Simulation summary

formula	symmetry	method	result
4H-germanium carbide	P6$_{3}$mc	DFT (PBEsol)	lowest optical phonon at the zone centre (negative if imaginary) 114.6 cm⁻¹; mean electronic relative permittivity 8.015; long-wavelength refractive index (mean over directions) 2.831; birefringence (extraordinary less ordinary index) 0.043
rhombohedral SbAlP$_{2}$	R3m	PET-OMat-S (machine-learned potential)	lowest optical phonon at the zone centre (negative if imaginary) 59.23 cm⁻¹